Simulation summary

Within HSE06 on r2SCAN geometries, a Zn atom (bonded to 3 O; to 4 O without the defect; 2.48 Å from the defect) at an O vacancy (charge 0; the missing O was bonded to 1 Ga and 3 Zn; nearest metals Ga at 1.6 Å, Zn at 1.7 Å, Zn at 2.5 Å, Zn at 2.6 Å and Zn at 3.7 Å) in low-density a-InGaZnO4 (ρ = 5.24 g/cm³) (remark: such values missed their lab check; a learned potential made the glass) is found to have a ⁶⁷Zn quadrupole coupling C_Q (eQV_zz/h) of 52.9 MHz.